First-principles data

HfO2 (Pca21), Ar migration by the interstitial mechanism, path: the lowest for long-range travel along one line, charge 0 | r²SCAN (remark: not checked against measurements) | migration barrier 1.54 eV | migration volume (positive if pressure raises the barrier) 0.4 Å³ | slope of the migration barrier with tensile biaxial strain in the (001) plane 101 meV/% | slope of the migration barrier with tensile strain under uniaxial stress along [100] 66 meV/%
the Rh adatom on Si-terminated B20 RhSi(110), ideal cut, lowest-energy termination | RPBE (remark: the same calculation in r2SCAN missed its lab check on pure metals' adatoms; uses lower magnetic states in which it wasn't relaxed) | migration barrier (along [001]) 0.67 eV | activation energy of diffusion, formation plus migration (along [001], stoichiometric crystal at 300 °C) 1.64 eV | migration barrier counted from the lowest metastable state on its path (along [001]) 0.40 eV
Si adatom on Pd2Si(11-21) (Fe2P-type, Pd/Si-terminated), top atoms rearranged into the most stable geometry found in the bulk-terminated surface cell | r²SCAN (remark: this method missed its lab check on pure metals' adatoms; the crystal distorts easily, so it may depend on the cell; the path runs obliquely to this direction) | migration barrier (along [11-2]) 0.68 eV | activation energy of diffusion, formation plus migration (along [11-2], stoichiometric crystal at 300 °C) 1.38 eV | migration barrier (across [11-2]) 0.68 eV | activation energy of diffusion, formation plus migration (across [11-2], stoichiometric crystal at 300 °C) 1.38 eV
hexagonal germanium oxide, carbon diffusing interstitially, path: the lowest for long-range travel along one line, charge 0 | HSE (remark: not checked against measurements) | migration barrier 2.83 eV